Q: What does PBEsol give for InGaAlN3 [#8] (+3% (001) biaxial strain)?
A: The distance from N to its farthest first-shell neighbor is 2.179 Å and the relative change in the (001) interplanar spacing is -2.597 %.

Q: What does PBE give for KNbNCl [#187] (remark: doubtful: the k-mesh, or the interpolation on it, may be too coarse)?
A: The density of electronic states g(E) within roughly 0.2 eV on either side of the Fermi level is 0.540 states/eV per atom.